r2SCAN+rVV10 predicts that monoclinic TaTi2MgN5 (Cm, #8) has a ρ_calc of 6.15 g cm⁻³, an energy relative to competing phases of 77 meV atom⁻¹ and an E_coh per atom of 6.37 eV atom⁻¹. r2SCAN+U gives monoclinic manganese orthoborate (C2/m, #12) a ρ_calc of 3.94 g cm⁻³ and an energy relative to competing phases of 31 meV atom⁻¹. Measurements on Mn3(BO3)2 (jimboite, Pnnm) find a density of 3.98 g/cm³ (measured specific gravity). r2SCANh gives olivine lithium cobalt phosphate a ρ_calc of 3.81 g cm⁻³. r2SCAN meta-GGA predicts that NaSbF6 (Fm-3m) has a ρ_calc of 2.99 g cm⁻³, an energy relative to competing phases of 7 meV atom⁻¹ and an E_coh per atom of 3.84 eV atom⁻¹. r2SCAN meta-GGA predicts that cubic ordered LiMg0.5Hg0.5 (F-43m, #216) has a ρ_calc of 5.43 g cm⁻³, an E_coh per atom of 1.63 eV atom⁻¹ and a total DOS at the Fermi energy of 0.33 per eV per atom. DFT (PBE) predicts that rhombohedral CrCs4S4 (R3c, #161) has a ρ_calc of 3.10 g cm⁻³, an energy relative to competing phases of -76 meV atom⁻¹ and an E_coh per atom of 3.17 eV atom⁻¹. r2SCAN meta-GGA predicts that orthorhombic IrLuGe (Pnma, #62) has a ρ_calc of 13.70 g cm⁻³, an energy relative to competing phases of -45 meV atom⁻¹, an E_coh per atom of 6.13 eV atom⁻¹ and a total DOS at the Fermi energy of 0.28 per eV per atom. r2SCAN+U gives monoclinic TaMn2O3F3 (P2_1, #4) a ρ_calc of 5.72 g cm⁻³.